Computed values

[r²SCAN] WPt2 (Cmcm): net magnetic moment = 0.0 μB/atom
[r²SCAN] LiMnPd₁₄S₁₆ (P1, #1): net magnetic moment = 0.0 μB/atom
[r²SCAN] Sc₆Zr₂N₇ (Fm3̄m, #225): net magnetic moment = 0.0 μB/atom
[r²SCAN+rVV10] RaTi₃Bi₅ (P6/mmm, #191): net magnetic moment = 0.0 μB/atom
[r²SCAN] InRe₃N₆ (I4₁/amd, #141): net magnetic moment = 0.0 μB/atom
[PBE0] Li₄CuGa₂SbS₈ (P4̄2m, #111): net magnetic moment = 0.0 μB/atom
[r²SCAN] BaVO₂(PO₄) (P2₁/c, #14): net magnetic moment = 0.0 μB/atom
[r²SCAN] Sc₂Zr₃GeS₁₀ (C2/m, #12): net magnetic moment = 0.0 μB/atom